Computed values

| crystal | system | theory | remark | nuclear quadrupole coupling constant C_Q of ¹⁷O [MHz] |
|---|---|---|---|---|
| a-InGaZnO (In:Ga:Zn = 3:2:1) | O atom (bonded to 2 In and 1 Ga; 3.98 Å from the defect) at interstitial H (charge -1; as H on metal; nearest metals In at 1.8 Å, Ga at 2.5 Å, Zn at 2.7 Å, In at 3.0 Å and Ga at 3.1 Å) | LAK on r2SCAN geometries | such values missed their lab check; a learned potential made the glass; usually not the lowest form at this charge | 3.28 |